Task: estimate the SevenNet-l3i5 (machine-learned potential) result for Mn3Fe3Ge2 [R-3m].
Answer: K_0 192 GPa